BaCaF2 (R-3m), (10-10) facet, thickness t = 3.8 Å by DFT-r2SCAN → nearest-neighbor distance averaged over all atoms 2.249 Å, slab thickness between the outermost nuclei 4.443 Å, shortest interatomic distance d_min 2.129 Å